Calculated properties

According to DFT-r2SCAN, monoclinic Co5FeMn in P2/m (remark: doubtful) has a ΔH_mix relative to Mn2Co5 (R-3m) and Fe2Co5 (R-3m) of -10.61 meV atom⁻¹.